Computed values

Within r2SCAN+rVV10, the reaction Hf(NMe2)4 → Hf(NMe2)3* + NMe2* (Hf(NMe2)4 = tetrakis(dimethylamido)hafnium) at a full inhibitor layer of (dimethylamino)dimethyl(3,3,3-trifluoropropyl)silane (bound by SiMe2(C2H4CF3)(NMe2) → SiC6H13NF3* + CH3*; 1.3 per nm²) on bare tungsten(110) (cell footprint 1.48 nm²) (remark: an unconfirmed saddle; the inhibitors move aside, over an unknown barrier) is found to have a Bader charge on the reacting W atom in the transition state of 0.32 e, a Bader charge on the reacting Hf atom in the transition state of 2.24 e and a Bader charge on the reacting N atom in the transition state of -1.23 e.